| Formula | Symmetry | Functional | Cell volume per atom [A^3/atom] |
|---|---|---|---|
| ZrSc3Mo6Cr2 intermetallic | R3m, #160 | DFT-HSE06 | 17 |
| InAl3AsBi3 | Amm2, #38 | MACE-MPA-0 (machine-learned potential) | 32 |
| Te4Bi3AsSe2 | Cm | optB86b-vdW | 31 |
| niobium gallium carbide (Nb2GaC) | R3m, #160 | DFT-PBEsol | 14 |
| Cd2Zn5STe6 | R3m, #160 | PET-OMat-S (machine-learned potential) | 30 |
| ordered In0.25Ga0.75P0.75As0.25 | Amm2, #38 | DFT-HSE06 | 22 |
| ordered Al0.5In0.5N | Pmc2_1, #26 | vdW-DF3-opt1 | 13 |
| ordered Hf0.25Zr0.75F2 | R3m, #160 | HSE06+D3 | 14 |